Simulation summary

formula & symmetry & case & functional & remark & result \\
\hline
Y2Zr2BiSb & Cmcm, no. 63 & - & PET-OMat-S (machine-learned potential) & - & mean atomic volume 26.0 Å³/atom \\
Sr2ZnPAs & - & film, in (100) orientation,, approximately 14 Å thick, indexed in the ordered unit cell, with Bi on the outermost P sites & r2SCAN & - & theoretical energy gap 0.00 eV \\
WRuO4 & Cmmm, no. 65 & (100) facet, 10.2 Å thick film & PBEsol & - & WF 5.54 eV \\
Mg2Hf3ZrIn2 & Fmmm & - & r2SCAN & - & mean atomic volume 21.4 Å³/atom \\
Cu2Al3 & P-3m1, no. 164 & - & r2SCAN & - & density of electronic states g(E) within roughly 0.4 eV on either side of the Fermi level 0.226 states/eV per atom \\
ScPd2Ni & P4/mmm, no. 123 & neutral point defect Vac_Sc, 32 atoms per supercell & PBEsol+DMFT & - & largest paramagnetic-state d-shell local moment at long times 0.544 Bohr magnetons; instantaneous d-shell moment (maximum over sites) 1.024 Bohr magnetons \\
BaCo2Ge2 & I4/mmm, no. 139 & (100) facet, 5.9 Å thick film & SevenNet-0 (machine-learned potential) & - & surface formation energy 0.71 J/m² \\
barium iron tantalate & P4/mmm, no. 123 & point defect S_O (next to 2 Ta), 1-in-24 replacement & AM05 & not the ground state & density of electronic states g(E) within roughly 0.4 eV on either side of the Fermi level 0.203 states/eV per atom; spin polarization around the Fermi energy -48.98 %; highest spin moment of any atom 3.567 Bohr magnetons \\
VCu2 & P6/mmm, no. 191 & (10-10) facet, 7.2 Å thick film & HSE06 & - & density of electronic states g(E) within roughly 0.2 eV on either side of the Fermi level 0.496 states/eV per atom \\
Ta4Pt5Zn & P4/mmm & - & PET-OMat-S (machine-learned potential) & - & c44 123.2 GPa; Poisson's ratio from the Hill-averaged bulk and shear moduli 0.290; polycrystalline longitudinal sound velocity 4.427 km s⁻¹; transverse sound velocity v_t of the polycrystalline aggregate 2.407 km s⁻¹; Debye temperature (elastic) 316.8 K \\
lithium iodate & P3, no. 143 & - & r2SCAN & - & lattice parameter a 5.460 Å; c-axis length 5.109 Å \\
Pt2Sn3 & R-3c, no. 167 & - & PBEsol & doubtful & density of electronic states g(E) within roughly 0.2 eV on either side of the Fermi level 0.356 states/eV per atom \\